Calculated properties

ordered TaS0.5Se1.5 (No. 160) / PBE+D3(BJ) (remark: doubtful) / density of states within about 0.4 eV of the Fermi energy: 0.620 states/eV per atom
SiSn (P3m1), Al substituting for Si (next to 4 Si), 1 in 12 / r²SCAN+rVV10 / density of states within about 0.4 eV of the Fermi energy: 0.105 states/eV per atom
ZrVSe4 (Pc), neutral V interstitial, 24-atom cell / AM05 / density of states within about 0.4 eV of the Fermi energy: 0.451 states/eV per atom / degree of spin polarisation around E_F: 71.94 % / total magnetic moment per cell: 8.835 Bohr magnetons / largest atomic spin magnetic moment: 2.133 Bohr magnetons
Si4CGe3 (Amm2), neutral Si vacancy (next to 1 C), 32-atom cell / r2SCAN meta-GGA / density of states within about 0.4 eV of the Fermi energy: 0.173 states/eV per atom
Al2AsN (No. 8), aluminum-site tin (site 3 of 4), 1 in 16 / r2SCAN meta-GGA / density of states within about 0.4 eV of the Fermi energy: 0.095 states/eV per atom
TiNbSi4 (F222), Zr substituting for Nb, 1 in 6 / vdW-DF-C09 / density of states within about 0.4 eV of the Fermi energy: 0.268 states/eV per atom
La2NbCrGe6 (P-3m1) / r2SCAN meta-GGA / density of states within about 0.4 eV of the Fermi energy: 0.406 states/eV per atom
SiC (C2), neutral Si-on-C antisite (site 1 of 3), 30-atom cell / GGA-PBEsol / density of states within about 0.4 eV of the Fermi energy: 0.195 states/eV per atom
zirconium trialuminide (No. 12), aluminum-site indium (site 2 of 3), 1 in 24 / SCAN / density of states within about 0.4 eV of the Fermi energy: 0.249 states/eV per atom
ordered Zr0.5Ti0.5H (No. 47), neutral zirconium monovacancy, 32-atom cell / rev-vdW-DF2 / density of states within about 0.4 eV of the Fermi energy: 0.618 states/eV per atom
Mo7Ti (No. 65), molybdenum-site niobium (site 1 of 4), 14.3% Nb / AM05 / density of states within about 0.4 eV of the Fermi energy: 0.649 states/eV per atom
ordered Sc0.5In0.5ZrN2 (No. 160) / r2SCAN meta-GGA / density of states within about 0.4 eV of the Fermi energy: 0.162 states/eV per atom
NiBe3 (No. 139), neutral nickel monovacancy, 36-atom cell / GGA-PBEsol / density of states within about 0.4 eV of the Fermi energy: 0.258 states/eV per atom
AlNiCo (No. 156), neutral nickel monovacancy, 27-atom cell / GGA-PBEsol / density of states within about 0.4 eV of the Fermi energy: 1.025 states/eV per atom / degree of spin polarisation around E_F: -34.14 % / largest atomic spin magnetic moment: 1.215 Bohr magnetons
ordered Ga0.5Al0.5Sb0.5P0.5 (No. 156) / GGA-PBEsol / density of states within about 0.4 eV of the Fermi energy: 0.087 states/eV per atom
ordered Mo0.5W0.5N (No. 187), molybdenum-site tin (site 1 of 2), 11.1% Sn / r²SCAN+rVV10 / density of states within about 0.4 eV of the Fermi energy: 0.397 states/eV per atom
Ti3Hf2C2N3 (R3m), Ta substituting for Hf (site 1 of 2), 1 in 8 / GGA-PBEsol / density of states within about 0.4 eV of the Fermi energy: 0.314 states/eV per atom
Rh6B2Sn5 (No. 189), boron-site carbon (site 1 of 2), 1 in 4 / DFT-LDA / density of states within about 0.4 eV of the Fermi energy: 0.327 states/eV per atom
ordered LaAl1.5In0.5 (No. 25), aluminum-site germanium (next to 3 Al), 1 in 12 / GGA-PBE / density of states within about 0.4 eV of the Fermi energy: 0.621 states/eV per atom
CuCaO2 (No. 123), copper-site indium, 1 in 8 / PBE+D3(BJ) / density of states within about 0.4 eV of the Fermi energy: 0.152 states/eV per atom
Ge2SbGaTe5 (No. 156), antimony-site bismuth, 1 in 4 / vdW-DF2 / density of states within about 0.4 eV of the Fermi energy: 0.330 states/eV per atom
MoWTaP3 (No. 156), neutral interstitial oxygen, 24-atom cell / DFT-LDA / density of states within about 0.4 eV of the Fermi energy: 0.396 states/eV per atom
ordered Ta0.5Nb0.5C (No. 166), neutral niobium-on-tantalum antisite, 28-atom cell / DFT-LDA / density of states within about 0.4 eV of the Fermi energy: 0.334 states/eV per atom
IrLaSi3 (No. 107), iridium-site platinum, 1 in 5 / r²SCAN+SOC / density of states within about 0.4 eV of the Fermi energy: 0.293 states/eV per atom
Hf2TiMoSi4 (Pm) / GGA-PBE / density of states within about 0.4 eV of the Fermi energy: 0.552 states/eV per atom
Ni3Cu2La (No. 191) / GGA-PBE / density of states within about 0.4 eV of the Fermi energy: 0.644 states/eV per atom
TiWHf2O8 (No. 65), hafnium-site tantalum, 1 in 4 / GGA-PBE (remark: doubtful: the cells may differ in a second way, such as a distortion that only some of them made, so their differences needn't come from the stated change) / density of states within about 0.4 eV of the Fermi energy: 0.470 states/eV per atom
Zr2HfN3 (No. 139), neutral hafnium-on-zirconium antisite, 30-atom cell / GGA-PBE / density of states within about 0.4 eV of the Fermi energy: 0.326 states/eV per atom
ordered Hf0.5Zr0.5SeTe (No. 156), tellurium-site bismuth (next to 3 Zr), 25% Bi / optB88-vdW / density of states within about 0.4 eV of the Fermi energy: 0.279 states/eV per atom
Ga5N2Sb2As (No. 5) / GGA-PBEsol (remark: doubtful) / density of states within about 0.4 eV of the Fermi energy: 0.025 states/eV per atom
PbSiGe2 (No. 115), germanium-site bismuth, 1 in 16 / r2SCAN meta-GGA / density of states within about 0.4 eV of the Fermi energy: 0.151 states/eV per atom
AgSb2AlTe5 (No. 156), aluminum-site tin, 1 in 4 / r²SCAN+rVV10 / density of states within about 0.4 eV of the Fermi energy: 0.227 states/eV per atom